Calculations on Mg1 O2 Zn1 in No. 156 (+3.6% [0001] uniaxial strain) with PBE (remark: without LO-TO splitting) yield a maximum zone-center phonon frequency (no LO-TO splitting) of 507 cm-1. Calculations on a sheet of VSe2 with HSE06 yield an IP of 6.2 eV. With LDA, we obtain for cubic perovskite PbHfO3 (Pm-3m starting model) a ΔE_f of -2.8 eV atom⁻¹. Calculations on Co1 Ni1 Si4 in No. 141 with PBE yield a cell volume per atom of 13 Å³/atom.